Simulation summary

Q: What does r2SCAN+rVV10 give for a β-W(110)/trigonal Te(10-10) junction (remark: this method failed a lab check: work of separation)?
A: The ideal work of separation (W_sep) is 3.17 J/m2.

Q: What does r2SCAN+rVV10 give for a CaCu5-type ThIr5(10-10)/cubic LaS(100) junction?
A: The ideal work of separation (W_sep) is 2.64 J/m2, the shortest interatomic distance across the interface is 2.92 angstrom and the contact potential is 3.52 eV.